DFT results

compound & symmetry & system & functional & result \\
\hline
Au5InP & P4/mmm & - & vdW-DF2 & formation energy 0.09 eV/atom \\
MgScAgNi & F-43m & on the lattice of MgScPdNi & PBEsol & density of states within about 0.2 eV of the Fermi level 0.646 states/eV per atom; mean Fermi velocity 5.492 10⁵ m/s; largest spin moment on one atom 0.000 μB; Drude plasma energy (mean over directions) 5.890 eV; resistivity times mean free path, ρλ (mean over directions) 8.553 10⁻¹⁶ Ω m² \\
trigonal InGeCrF$_6$ & P3, No. 143 & - & TASK & largest spin moment on one atom 3.058 μB \\
GeSn3 & I-42d & - & PBEsol & volume 31.6 Å³/atom \\
trigonal TlMgGaCl$_6$ & P312, No. 149 & - & PBEsol & electron effective mass 1.16 m_e \\
monoclinic Na$_2$YScTe$_4$ & P2/m, No. 10 & - & TASK & hole mass (harmonic mean over directions) 0.383 m_e \\
Ba2Zn2O2SeTe & P3m1 & - & HISS & calculated smallest direct gap 2.281 eV \\
monoclinic K$_2$InBr$_5$ & C2, No. 5 & - & CAM-B3LYP+SOC & calculated smallest direct gap 6.746 eV \\